Calculated properties

According to r²SCAN+rVV10, Cs2Se3Th (space group C2/m, #12) has a mean net atomic charge of Cs from Bader analysis of 0.77 e, a mean net atomic charge of Th from Bader analysis of 2.25 e and a mean net atomic charge of Se from Bader analysis of -1.27 e.
At the r²SCAN+rVV10 level, CuK4NaO2Se (space group P4/mmm, #123) shows a me* (∥ ab) of 0.78 m0 and an electron effective mass along c of 0.46 m0.